BiBaO2I (Cmcm) was studied in r2SCAN, where its electronic permittivity by r2SCAN equals 4.47.
Ga3V (I4/mmm) was studied in PBE, where its volume equals 14.9 Å³/atom.
RhMoB (Pnma) was studied in r2SCAN, where its magnetic moment equals 0.00 μB/atom.
K8Li8Cd3S11 (R3m) was studied in r2SCAN+rVV10, where its volume equals 22.6 Å³/atom.
La2Rh2Te (P63/mmc) was studied in r2SCAN, where its volume equals 27.2 Å³/atom.
RbLa2CuS6 (C2/m) (gap: HSE06, wavelength: 589, thickness: 500) was studied in an independent-particle absorption spectrum (r2SCAN+rVV10, shifted to HSE06's gap), where its theoretical height of the onset of absorption above the band gap equals 0.18 eV, its spread of the onset of absorption between polarisations equals 0.93 eV, its absorption coefficient at 589 nm equals 2.82 per μm, its limiting solar efficiency of a film 500 nm thick equals 23.6 %, its refractive index at 589 nm equals 2.52 and its birefringence at 589 nm equals 0.587.
BeIrLu (P6_3/mmc) was studied in r2SCAN, where its volume equals 16.6 Å³/atom.
Within r2SCAN, YCo3Zn2 (P6/mmm) is found to have a volume of 14.7 Å³/atom.
Within r2SCAN+U, CrK2O3 (Cmc2_1) (remark: the magnetic order is undecided) is found to have a largest atomic moment of 1.52 μB, a magnetisation of 0.21 T and a lead of parallel spins over the best other order of 0.1 meV per magnetic atom.
FeBiO4 (P2/c) was studied in r2SCAN, where its largest atomic moment equals 3.79 μB, its magnetisation equals 0.00 T, its size of the spin polarisation at Fermi level equals 0.0 % and its lead of parallel spins over the best other order equals -111 meV per magnetic atom.
Within r2SCAN+U, VCrO4 (Cmm2) is found to have a formation energy of -2.33 eV/atom.
SnCu2Br6 (C2/m) was studied in r2SCAN+rVV10, where its formation energy equals -0.55 eV/atom.
Within r2SCAN+U, FeCuNa2O4 (R-3m) is found to have a formation energy of -1.49 eV/atom.
AgNa2Br3 (P4/nmm) was studied in optB86b-vdW, where its volume equals 27.0 Å³/atom.
VNbBr2Cl2 (P2/c) was studied in r2SCAN+U+rVV10, where its density equals 4.42 g/cm³ and its energy above competing phases equals 233 meV/atom.
Within PBE, RbNiCl3 (P63/mmc) is found to have a theoretical least direct gap of 1.39 eV.
Within r2SCAN+rVV10, Ba2TeSe3 (P2_1) is found to have a volume of 34.8 Å³/atom.
Within r2SCAN, PdB (P63/mmc) is found to have a bulk modulus of 217 GPa.
VMgCs2F6 (Fm-3m) was studied in r2SCAN, where its volume equals 15.1 Å³/atom.
Experiment gives Al2Se3 (phase not stated) a formation enthalpy of -135 kcal/mol (298 K). Within HSEsol, Al2Se3 (Cmc21) is found to have a formation energy of -0.99 eV/atom.
Within HSE06, ScTeI (Pmmn) is found to have a theoretical band gap of 1.45 eV.
Within r2SCAN+U, Ni3K4F12 (I4/mmm) (remark: the magnetic order is undecided) is found to have a largest atomic moment of 1.43 μB, a magnetisation of 0.00 T, a size of the spin polarisation at Fermi level of 0.0 % and a lead of parallel spins over the best other order of -3.9 meV per magnetic atom.
Experimentally, Ag2Se (orthorhombic, P212121) has a band gap of 0.15 eV. Ag2Se (Pnma) (start: HSE06) was studied in GW (G₀W₀@HSE06), where its theoretical band gap equals 0.34 eV.
Mn2NaAsTe (P4mm) was studied in HSE06, where its magnetic moment equals 0.00 μB/atom.
Within r2SCAN+rVV10, ThPrAsTe (R3m) is found to have a volume of 29.7 Å³/atom.
Within PBEsol, RuTa2 (P4_2/mnm) is found to have a magnetic moment of 0.00 μB/atom.
Within PBE, MnTa3O6 (Immm) is found to have a density of 9.68 g/cm³, an energy above competing phases of 168 meV/atom, a cohesive energy of 6.96 eV/atom and a states at Fermi level of 0.35 per eV per atom.
TcGa2Ge (Pmn21) was studied in r2SCAN, where its magnetic moment equals 0.00 μB/atom.
Within r2SCAN+rVV10, Mn2CsCl6 (P2_1/m) is found to have a formation energy of -1.72 eV/atom.
Within r2SCAN, TcMg2H7 (I4/mmm) (remark: the magnetic order is undecided) is found to have a largest atomic moment of 0.24 μB, a magnetisation of 0.11 T, a size of the spin polarisation at Fermi level of 31 % and a lead of parallel spins over the best other order of 0.0 meV per magnetic atom.
Pd3OsRe4 (P-6m2) was studied in r2SCAN, where its formation energy equals -0.03 eV/atom.
V3Li2O7 (P1) was studied in r2SCAN, where its volume equals 10.3 Å³/atom.